crystal  symmetry  system  functional  result
B11 TiCu  -  biaxial ε∥ = -1.5%, (110) plane  r²SCAN-L  density of states within about 0.2 eV of the Fermi energy 0.594 states/eV per atom; average band velocity magnitude at EF 3.817 10⁵ m/s; ΔE vs. the undeformed cell 5.972 meV per atom; average in-plane stress (tensile positive) -4.563 GPa
ScY3Ag2  #123  fixed LaY3Ag2 cell  HSE06  density of states within about 0.2 eV of the Fermi energy 0.989 states/eV per atom
NbVMo2  #123  -  rSCAN  density of states within about 0.2 eV of the Fermi energy 0.652 states/eV per atom; average band velocity magnitude at EF 6.702 10⁵ m/s
Mo3In  P4/mmm  -  r2SCAN  density of states within about 0.2 eV of the Fermi energy 0.597 states/eV per atom; average band velocity magnitude at EF 3.485 10⁵ m/s; direction-averaged ωp 3.723 eV; unscreened plasma energy in the basal plane 3.987 eV; Drude plasma energy ħω_p along the c axis 3.129 eV; orientation-averaged ρλ product 15.20 10⁻¹⁶ Ω m²
Zr5Nb  #12  -  HISS  density of states within about 0.2 eV of the Fermi energy 1.118 states/eV per atom
Sr2IrO3  #71  fixed Ba2IrO3 cell  HSE06  density of states within about 0.2 eV of the Fermi energy 0.237 states/eV per atom
ReSeTe  #156  -  HSE06  density of states within about 0.2 eV of the Fermi energy 0.611 states/eV per atom; average band velocity magnitude at EF 4.265 10⁵ m/s
Ta2ZnAl  #38  (001) plane strained biaxially by +3%, remaining dimensions unchanged  r2SCAN  density of states within about 0.2 eV of the Fermi energy 0.447 states/eV per atom; average band velocity magnitude at EF 4.160 10⁵ m/s; ΔE vs. the undeformed cell 36.34 meV per atom; average in-plane stress (tensile positive) 11.18 GPa